First-principles data

Formula; Space group; System; Functional; Remark; Specific surface energy [J/m^2]
AlTaO4; C2/m; (110) surface; r2SCAN meta-GGA; -; 1.07
YB2C2; P4/mbm; (112) surface; r²SCAN+rVV10; -; 2.12
Tl2Hf5N3; R-3m; (01-18) surface; r2SCAN meta-GGA; -; 1.51
1:2 ordered perovskite barium magnesium tantalate(10-12) surface; -; -; r2SCAN meta-GGA; may be polar; 1.59
orthorhombic lanthanum scandate(121) surface; Pnma; -; r2SCAN meta-GGA; -; 1.25
K2PdBr4 (potassium tetrabromopalladate(II)); P4/mmm; (111) facet; r²SCAN+rVV10; -; 0.20
Fe3Al3Si2; P-1; (100) surface; r2SCAN meta-GGA; -; 1.78
MnAuSn(311) surface; F-43m; -; r2SCAN meta-GGA; -; 1.08
K6CdTe4(21-30) surface; P63mc; -; r²SCAN+rVV10; perhaps lowered by a distortion; 0.31
YFe4Si2; Pnnm; (010) surface; r2SCAN meta-GGA; -; 2.04
CuNiMnO4(001) surface; Imma; -; r²SCAN+U; -; 1.19
Fe8Ni; C2/m; (40-1) surface; r2SCAN meta-GGA; -; 2.61
Ba2ZnAs2(120) surface; Ibam; -; r²SCAN+rVV10; -; 0.64
PbGe4Te4Se(11-20) surface; R3m; -; r²SCAN+rVV10; -; 0.47
TiTaN(101) surface; P2/m; -; r2SCAN meta-GGA; -; 2.63
PtIn(20-1) surface; C2/m; -; r2SCAN meta-GGA; -; 1.24
Nb5Mo5Si6(20-1) surface; Cm; -; r2SCAN meta-GGA; -; 2.53
Ga3Mo(NO2)4(NO3)16(012) surface; P1; -; r²SCAN+rVV10; perhaps lowered by a distortion; 0.22
Ho5ZnIn4(105) surface; P4/mmm; -; r2SCAN meta-GGA; -; 1.03
CaCd2Te3(010) surface; Cc; -; r²SCAN+rVV10; -; 0.39
Zr6FeGa2(11-20) surface; P-62m; -; r2SCAN meta-GGA; -; 1.65
InNbO4 (indium niobate); C2/m; (110) facet; r2SCAN meta-GGA; -; 0.76
Mg2CdTeSe2; P63mc; (21-30) surface; r²SCAN+rVV10; -; 0.46
ZrNb2Fe9(02-21) surface; R-3m; -; r2SCAN meta-GGA; -; 2.50